r2SCAN+rVV10 run on free-standing (001) slab of polar orthorhombic (Pca21) Hf₀.₅Zr₀.₅O₂ with 12 cation layers, alternately stacked Hf and Zr planes, polar direction parallel to c, bare faces designated by the polarization of the bulk-truncated slab (remark: not checked against measurements; the film left that phase as it relaxed, and what it became depends on the search) finished: spacing between cation layers 1 and 2 (counted from the polarization's positive face) = 2.733 Å, spacing between cation layers 2 and 3 (counted from the polarization's positive face) = 2.646 Å, spacing between cation layers 3 and 4 (counted from the polarization's positive face) = 2.641 Å, spacing between cation layers 4 and 5 (counted from the polarization's positive face) = 2.651 Å, spacing between cation layers 5 and 6 (counted from the polarization's positive face) = 2.631 Å, spacing between cation layers 6 and 7 (counted from the polarization's positive face) = 2.599 Å
LDA run on Y/Cl co-substituted anatase TiO₂ with 1 Y on the Ti sublattice and 1 Cl on the O sublattice per 16 f.u., lowest arrangement found, stress-free, space group Pm, the ideal anatase cell's axes a ≤ b, single domain at 0 K and fixed strain (remark: the same calculation in r2SCAN+rVV10 missed its lab check; a very soft mode makes the permittivity uncertain along one axis; the cell is polar, so this may be a frozen ferroelectric's response; its symmetry isn't settled; one mode may be slightly unstable) finished: lower bound on the mean static permittivity = 47, static permittivity along a = 45.4, lower bound on the static permittivity along b = 69, static permittivity along c = 26.6